First-principles data

compound & space group & case & method & γ_surf [J/m²] \\
\hline
bismuth gallium oxide (BiGaO₃) & Cmcm & (110) surface & DFT-r2SCAN & 0.45 \\
PH4Br & P4/nmm & (201) surface & r²SCAN+rVV10 & 0.35 \\
(201) Sc₆Mn₃Ni₆RuGa₂ surface & C2/m & - & DFT-r2SCAN & 1.83 \\
W₄Tc intermetallic & I4/m & (310) surface & DFT-r2SCAN & 3.32 \\